DFT results

r²SCAN gives Co2Lu2Y2Mg3 [P2/m] an a-axis lattice constant of 7.421 angstrom, a b of 3.647 angstrom, a c-axis lattice parameter of 8.169 angstrom, a volumetric mass density of 5.737 g/cm^3 and an average nearest-neighbor distance of 2.710 angstrom.

PBEsol predicts that Al3Ni2Cr [P4/mmm] (remark: not the ground state) has a near-Fermi-level density of states (DOS, window half-width ≈ 0.4 eV) of 0.636 states/eV per atom and a maximum site-projected spin moment of 1.852 μ_B.

r²SCAN predicts that β-NiZn [Pm-3m] has a near-Fermi-level density of states (DOS, window half-width ≈ 0.2 eV) of 0.571 states/eV per atom and an average Fermi velocity of 4.737 10⁵ m/s.

LDA gives Pt4WS7Se3 [P3m1] a computed bandgap of 0.00 eV.

PBEsol gives Ag4TeO5 [I4/m] a near-Fermi-level density of states (DOS, window half-width ≈ 0.2 eV) of 0.263 states/eV per atom.

r²SCAN gives Hg8Cd2SeS5Te4 [Cm] a V/N of 27.5 Å3/atom.

PET-MAD-S 1.6 (machine-learned potential) gives Hg3PbTe4 [Amm2] (Imm2 order) (remark: doubtful: a label or description may not fit the structure that was computed) a ΔE vs. Amm2 order of -0.176 meV atom⁻¹.

HSE06 gives InLaGeN2O2 [P3m1] (on the lattice of LaYGeN2O2) a computed smallest direct gap of 2.028 eV.

rVV10 gives C3H3BrN2O3 [P21/m] (-0.5% biaxial strain in the (100) plane) a V/N of 11.6 Å3/atom.

PBEsol gives GaInAs2 [Cmmm] (on the lattice of InGaSb2) an average nearest-neighbor distance of 2.856 angstrom and a d_avg (As site to first-shell neighbours) of 3.331 angstrom.

r2SCAN+rVV10 gives MnSe5F [P1] (remark: doubtful: it includes the strain energy of another functional's geometry) a formation energy from the elements of -0.55 eV per atom.

r²SCAN gives CdBaS2O8 [R-3] a formation energy from the elements of -2.03 eV per atom.

r²SCAN predicts that Rh2Ir4In7Sn [Pm] has a computed bandgap of 0.00 eV.

PBEsol gives Cu2RhFe [P4/mmm] a bulk elastic modulus of 191 GPa.

r²SCAN predicts that Pd8CuAuIn6 [I4/mmm] (-1% uniaxial strain along [100]) has a V/N of 16.8 Å3/atom.

r²SCAN predicts that La4Ni3PdO10 [P-1] has a total magnetic moment per atom of 0.22 Bohr magnetons per atom.